First-principles data

According to GGA-PBEsol, a neutral O monovacancy (site 2 of 2) in La2NiGaO6 [C2/m, no. 12] (40-atom host supercell) has a highest spin moment of any atom of 1.257 μ_B. At the HISS level, BaVO2H [P4/mmm] shows a highest spin moment of any atom of 1.607 μ_B. According to r²SCAN+rVV10, O substituting for F in potassium trifluoroferrate(II) [Pm-3m, no. 221] (16.7% O doping) (remark: doubtful: the result may have an error that comes from the set-up or the analysis) has a highest spin moment of any atom of 3.748 μ_B. At the GGA-PBEsol level, a dicesium plutonyl tetrachloride(001) slab [C2/m, no. 12] (17.7 Å thick layer) shows a highest spin moment of any atom of 1.641 μ_B.